Computed values

Q: What does RPBE give for SnGe in F-43m (remark: doubtful)?
A: The average DOS within approximately ±0.2 eV of the Fermi level is 0.029 states/eV per atom.

Task: estimate the GGA-PBEsol result for the Ni2CoMn(110) surface in F-43m, #216 (5.9 Å film) (remark: doubtful).
Answer: average DOS within approximately ±0.2 eV of the Fermi level 1.179 states/eV per atom

Task: estimate the r²SCAN result for the (10-10) surface of Mg5In in P-62m (9.6 Å film) (remark: doubtful).
Answer: average DOS within approximately ±0.2 eV of the Fermi level 0.506 states/eV per atom

Q: What does r²SCAN give for In6Al in C2/m (remark: doubtful: it relaxed to a cell whose proportions differ from the given one's by over 8%)?
A: The average DOS within approximately ±0.2 eV of the Fermi level is 0.400 states/eV per atom.

Q: What does LDA give for MoTiGe2Si2 in F222, #22?
A: The average DOS within approximately ±0.2 eV of the Fermi level is 0.489 states/eV per atom.

Task: estimate the GGA-PBE result for the PbGeCSi(11-20) surface in R3m, #160 (5.7 Å film).
Answer: average DOS within approximately ±0.2 eV of the Fermi level 0.546 states/eV per atom

Q: What does GGA-PBE give for the ordered Ta0.5Nb0.5As0.5P0.5(100) surface in Imm2, #44 (8.4 Å film)?
A: The average DOS within approximately ±0.2 eV of the Fermi level is 0.606 states/eV per atom.

Task: estimate the optB86b-vdW result for the L12 AuCu3(111) surface (8.6 Å film) (remark: doubtful: the k-mesh, or the interpolation on it, may be too coarse).
Answer: average DOS within approximately ±0.2 eV of the Fermi level 0.207 states/eV per atom

Task: estimate the r²SCAN result for the Fe3Ge2(11-20) surface in P-6m2, #187 (7.9 Å film).
Answer: average DOS within approximately ±0.2 eV of the Fermi level 0.672 states/eV per atom, spin polarisation near the Fermi level -33.71 % and highest spin moment of any atom 2.732 Bohr magnetons

Task: estimate the GGA-PBE result for a (110) film of Cs (about 8 Å thick, with Ba for the outermost Cs).
Answer: average DOS within approximately ±0.2 eV of the Fermi level 1.922 states/eV per atom

Task: estimate the GGA-PBEsol result for rhodium dioxide (RhO2) in P42/mnm, #136.
Answer: average DOS within approximately ±0.2 eV of the Fermi level 0.606 states/eV per atom

Task: estimate the r²SCAN result for the MoPt2-type Ni2V(010) surface (7.1 Å film).
Answer: average DOS within approximately ±0.2 eV of the Fermi level 1.232 states/eV per atom

Task: estimate the WC result for the AlB2-type zirconium diboride(11-20) surface (9.4 Å film) (remark: doubtful: the k-mesh, or the interpolation on it, may be too coarse).
Answer: average DOS within approximately ±0.2 eV of the Fermi level 0.433 states/eV per atom

Q: What does r²SCAN give for the ordered Ta0.25Nb0.75As0.25P0.75(010) surface in Cm, #8 (8.4 Å film)?
A: The average DOS within approximately ±0.2 eV of the Fermi level is 0.580 states/eV per atom.

Task: estimate the r²SCAN result for the epsilon-titanium monoxide(10-11) surface (7.1 Å film).
Answer: average DOS within approximately ±0.2 eV of the Fermi level 0.434 states/eV per atom

Q: What does GGA-PBE give for the IrRu2(001) surface in C2/m, #12 (18.7 Å film)?
A: The average DOS within approximately ±0.2 eV of the Fermi level is 1.016 states/eV per atom.

Task: estimate the GGA-PBE result for the (100) surface of monoclinic CoGe in C2/m (17.0 Å film).
Answer: average DOS within approximately ±0.2 eV of the Fermi level 0.668 states/eV per atom

Task: estimate the r²SCAN result for the (100) face of gallium antimonide (GaSb) in I-4m2, #119 (10.9 Å film).
Answer: average DOS within approximately ±0.2 eV of the Fermi level 0.333 states/eV per atom

Q: What does PBE+D3(BJ) give for a 2D slab of 3R-Nb2CS2 (3 layers)?
A: The average DOS within approximately ±0.2 eV of the Fermi level is 0.303 states/eV per atom.

Q: What does GGA-PBEsol give for the (11-20) surface of BaAu2 in P6/mmm (12.0 Å film) (remark: doubtful)?
A: The average DOS within approximately ±0.2 eV of the Fermi level is 0.270 states/eV per atom.

Q: What does WC give for hexagonal vanadium disilicide?
A: The average DOS within approximately ±0.2 eV of the Fermi level is 0.586 states/eV per atom.

Task: estimate the r²SCAN result for the (001) face of tungsten digermanide (WGe2) in I4/mmm, #139 (16.4 Å film).
Answer: average DOS within approximately ±0.2 eV of the Fermi level 0.504 states/eV per atom

Q: What does LDA give for AlBi2TiO6 in R-3, #148?
A: The average DOS within approximately ±0.2 eV of the Fermi level is 0.311 states/eV per atom.

Task: estimate the GGA-PBE result for the (11-20) surface of CoNiAs2 in P-3m1 (7.2 Å film).
Answer: average DOS within approximately ±0.2 eV of the Fermi level 0.613 states/eV per atom